binary-encounter-Bethe (BEB) theory on G0W0 levels//ωB97X-D3(BJ) gives gaseous Sb(OH) (name: hydroxoantimony) (remark: this method missed its lab check) a σ_max (total electron-impact ionization) of 6.88 Å².
binary-encounter-Bethe (BEB) theory on G0W0 levels//ωB97X-D3(BJ) predicts that gaseous Si(NH2)(OMe)2 (name: amidodimethoxosilicon) (remark: this method missed its lab check) has a σ_max (total electron-impact ionization) of 15.5 Å².
binary-encounter-Bethe (BEB) theory on G0W0 levels//ωB97X-D3(BJ) predicts that gaseous RuCpEt(CO)2 (name: dicarbonyl(cyclopentadienyl)(ethyl)ruthenium) (remark: not checked against measurements) has a σ_max (total electron-impact ionization) of 30.5 Å² and an electron energy E_max at peak ionization cross section of 76 eV.
binary-encounter-Bethe (BEB) theory on G0W0 levels//ωB97X-D3(BJ) predicts that gaseous CoF2 (name: cobalt difluoride) (remark: not checked against measurements) has a σ_max (total electron-impact ionization) of 5.96 Å² and an electron energy E_max at peak ionization cross section of 122 eV.
binary-encounter-Bethe (BEB) theory on G0W0 levels//ωB97X-D3(BJ) predicts that gaseous V(OMe)2 (name: dimethoxovanadium) (remark: not checked against measurements) has a σ_max (total electron-impact ionization) of 14.4 Å² and an electron energy E_max at peak ionization cross section of 82 eV.
binary-encounter-Bethe (BEB) theory on G0W0 levels//ωB97X-D3(BJ) predicts that gaseous GaOF (name: fluorooxogallium) (remark: this method missed its lab check) has a σ_max (total electron-impact ionization) of 5.89 Å².
binary-encounter-Bethe (BEB) theory on G0W0 levels//ωB97X-D3(BJ) predicts that gaseous SbF5 (name: antimony pentafluoride) (remark: this method missed its lab check) has a σ_max (total electron-impact ionization) of 8.70 Å².
binary-encounter-Bethe (BEB) theory on Hartree-Fock orbitals with an ωB97M-V threshold gives gaseous SH(NEt2) (name: (diethylamido)hydridosulfur) (remark: this method missed its lab check) a σ_max (total electron-impact ionization) of 16.7 Å².
binary-encounter-Bethe (BEB) theory on G0W0 levels//ωB97X-D3(BJ) gives gaseous CF3NF2 (name: pentafluoromethylamine) (remark: this method missed its lab check) a σ_max (total electron-impact ionization) of 8.70 Å².
binary-encounter-Bethe (BEB) theory on G0W0 levels//ωB97X-D3(BJ) predicts that gaseous TiCpCl3 (name: trichloro(cyclopentadienyl)titanium) (remark: not checked against measurements) has a σ_max (total electron-impact ionization) of 25.3 Å² and an electron energy E_max at peak ionization cross section of 71 eV.
binary-encounter-Bethe (BEB) theory on Hartree-Fock orbitals with an ωB97M-V threshold predicts that gaseous CClBr2I (name: dibromochloroiodomethane) (remark: this method missed its lab check) has a σ_max (total electron-impact ionization) of 17.2 Å².
binary-encounter-Bethe (BEB) theory on G0W0 levels//ωB97X-D3(BJ) predicts that gaseous Ga(OH)3 (name: trihydroxogallium) (remark: this method missed its lab check) has a σ_max (total electron-impact ionization) of 8.85 Å².
binary-encounter-Bethe (BEB) theory on G0W0 levels//ωB97X-D3(BJ) predicts that gaseous Sc(NH2)3 (name: triamidoscandium) (remark: not checked against measurements) has a σ_max (total electron-impact ionization) of 13.1 Å² and an electron energy E_max at peak ionization cross section of 74 eV.
binary-encounter-Bethe (BEB) theory on G0W0 levels//ωB97X-D3(BJ) predicts that gaseous AlBrI2 (name: bromodiiodoaluminium) (remark: this method missed its lab check) has a σ_max (total electron-impact ionization) of 17.8 Å².
binary-encounter-Bethe (BEB) theory on Hartree-Fock orbitals with an ωB97M-V threshold predicts that gaseous PO (name: phosphorus monoxide) (remark: this method missed its lab check) has a σ_max (total electron-impact ionization) of 4.50 Å².
binary-encounter-Bethe (BEB) theory on Hartree-Fock orbitals with an ωB97M-V threshold gives gaseous AlHF (name: fluorohydridoaluminium) (remark: this method missed its lab check) a σ_max (total electron-impact ionization) of 4.36 Å².